First-principles data

When the 121Sb Mössbauer spectrum of RbAg2SbSe4 [I-42m] is calculated with r2SCAN+rVV10, the isomeric shift of Sb referred to InSb is 0.99 mm/s, the antimony nuclear quadrupole coupling e²Qq is -0.39 mm/s, the zz component of the Sb electric-field-gradient tensor in its principal axis system is 0.88 ×10²¹ V/m² and the antimony electric field gradient (EFG) asymmetry parameter is 0.00.
When Sn-119 Mossbauer data on Ba8PdSn2 [C2/m] is calculated with r²SCAN, the Sn Mössbauer isomer shift with respect to CaSnO3 or SnO2 is 1.94 mm/s, the Sn Mössbauer ΔE_Q is -0.55 mm/s and the zz component of the Sn electric-field-gradient tensor in its principal axis system is 6.08 ×10²¹ V/m².